First-principles data

Heusler Pd₂ZrAl by HSEsol => energy of formation -0.95 eV/atom
orthorhombic CsGdZnTe₃ (Cmcm, #63) by HSE06+D3 => spin moment of Gd 7.04 μB